Simulation summary

Within DFT (r2SCAN), AcPb3 (space group Pm-3m) is found to have a ρ_calc of 10.94 g/cm^3, a formation energy ΔEcp relative to the most competing phases of -34 meV per atom, an energy of cohesion of 3.51 eV/atom and a N(EF) of 0.64 per eV per atom. InGaP2 (space group P3m1) was studied in DFT (r2SCAN), where its formation energy equals -0.40 eV/atom. Within r2SCAN, intrinsic part, bands filled at 300 K, HfGeTe (space group P4/nmm) is found to have an unconventional spin Hall conductivity (r²SCAN, spin polarisation along the spin flow) of 54 ħ/e S/cm and an intrinsic spin Hall conductivity calculated with r²SCAN of -242 ħ/e S/cm. Sc3CaO4 (space group R-3m) was studied in DFT (r2SCAN), where its shear modulus of elasticity equals 110 GPa and its E equals 271 GPa.